First-principles data

* Cu3Au-type PbPd<sub>3</sub>: vdW-DF mean Fermi velocity 2.411 10⁵ m/s
* NbVC (space group P3m1), same cell size and shape as TaNbC: r2SCAN meta-GGA (remark: doubtful) mean Fermi velocity 2.289 10⁵ m/s, Drude plasma energy (in the basal plane) 2.264 eV, Drude plasma energy (along c) 2.447 eV, resistivity times mean free path, ρλ (along c) 26.56 10⁻¹⁶ Ω m²
* L1₁-ordered CuPt, at a pressure of 5 GPa: r2SCAN meta-GGA mean Fermi velocity 8.165 10⁵ m/s, Drude plasma energy (mean over directions) 7.301 eV, Drude plasma energy (in the basal plane) 8.174 eV, resistivity times mean free path, ρλ (mean over directions) 8.055 10⁻¹⁶ Ω m², resistivity times mean free path, ρλ (in the basal plane) 6.527 10⁻¹⁶ Ω m², resistivity times mean free path, ρλ (along c) 15.14 10⁻¹⁶ Ω m²
* AgTi<sub>2</sub> (space group I4/mmm), same cell size and shape as Zr<sub>2</sub>Ag: GGA-PBEsol mean Fermi velocity 3.174 10⁵ m/s, Drude plasma energy (mean over directions) 3.197 eV, Drude plasma energy (in the basal plane) 2.986 eV, Drude plasma energy (along c) 3.583 eV, resistivity times mean free path, ρλ (mean over directions) 18.03 10⁻¹⁶ Ω m², resistivity times mean free path, ρλ (in the basal plane) 20.98 10⁻¹⁶ Ω m²
* alpha-Ga, at a pressure of 5 GPa: GGA-PBEsol (remark: doubtful) mean Fermi velocity 8.347 10⁵ m/s
* In<sub>2</sub>Ga (space group Fm-3m): GGA-PBE (remark: doubtful) mean Fermi velocity 10.62 10⁵ m/s
* Al<sub>2</sub>Cu (space group P4/mmm): r2SCAN meta-GGA (remark: doubtful) mean Fermi velocity 10.93 10⁵ m/s
* hcp La (space group P63/mmc), -0.75% biaxial strain in the (10-10) plane: WC (remark: doubtful) mean Fermi velocity 2.959 10⁵ m/s